DFT results

crystal & space group & theory & result \\
\hline
Al1 Hf4 P1 & I422, tetragonal & r2SCAN & particle elongation (Gibbs–Wulff construction) 1; flatness of the minimum-surface-energy crystal shape 1.034; area-averaged γ of the equilibrium crystal shape (ECS) 2.13 J/m2; E$_{form}$ (5 nm NP) -0.443 eV/atom; sphericity Ψ of the equilibrium particle shape 0.96 \\
C5 Hf4 Ta1 & R$\bar{3}$m, rhombohedral & r2SCAN & particle elongation (Gibbs–Wulff construction) 1; flatness of the minimum-surface-energy crystal shape 1; fractional area of the dominant set of symmetry-equivalent faces on the Wulff polyhedron 100 %; area-averaged γ of the equilibrium crystal shape (ECS) 1.769 J/m2; E$_{form}$ (5 nm NP) -0.826 eV/atom; sphericity Ψ of the equilibrium particle shape 0.81 \\
Ce1 Cu1 N1 P1 & P4/nmm, tetragonal & r2SCAN & particle elongation (Gibbs–Wulff construction) 1; flatness of the minimum-surface-energy crystal shape 1.18; fractional area of the dominant set of symmetry-equivalent faces on the Wulff polyhedron 66 %; area-averaged γ of the equilibrium crystal shape (ECS) 0.90 J/m2; E$_{form}$ (5 nm NP) -0.932 eV/atom; sphericity Ψ of the equilibrium particle shape 0.92 \\
Ga1 Na1 Te4 Zn2 & I$\bar{4}$2m, tetragonal & r2SCAN+rVV10 & particle elongation (Gibbs–Wulff construction) 1.04; flatness of the minimum-surface-energy crystal shape 1; fractional area of the dominant set of symmetry-equivalent faces on the Wulff polyhedron 45 %; area-averaged γ of the equilibrium crystal shape (ECS) 0.35 J/m2; E$_{form}$ (5 nm NP) -0.474 eV/atom; sphericity Ψ of the equilibrium particle shape 0.93 \\